Calculated properties

Formula; Space group; Method; Result
orthorhombic Mg4RhPd2; Cmmm, orthorhombic; r2SCAN; "interband imaginary permittivity ε″ at 3 eV 7.6; interband imaginary permittivity ε″ at 5 eV 3.4"
orthorhombic Zr2TiN3; Immm, orthorhombic; r2SCAN; "interband imaginary permittivity ε″ at 3 eV 2.0; interband imaginary permittivity ε″ at 5 eV 5.7"
CaLaCuAu; F-43m; r2SCAN; "interband imaginary permittivity ε″ at 0.5 eV 61; interband imaginary permittivity ε″ at 0.75 eV 45; interband imaginary permittivity ε″ at 1 eV 21; interband imaginary permittivity ε″ at 1.25 eV 11; interband imaginary permittivity ε″ at 1.5 eV 10; interband imaginary permittivity ε″ at 2 eV 12"
tetragonal TaNb14Mo; P4/mmm, tetragonal; r2SCAN; "interband imaginary permittivity ε″ at 3 eV 19; interband imaginary permittivity ε″ at 5 eV 22"